the transition state of the gas-phase reaction Al(CH3)3 + SiH3OH → Al(OSiH3)(CH3)2 + CH4, singlet path; second reactant: a molecular model of a lone silanol, in its smallest model; surface modeled: silica; ωB97X-D3(BJ); imag. freq. (abs. value) 1102 cm⁻¹; Al–H bond length (additional bond between the reactants) 1.82 angstrom; Mayer bond order of the additional Al–H bond between the two reactants 0.13; total Hirshfeld charge of the reactant 1 fragment -0.02 e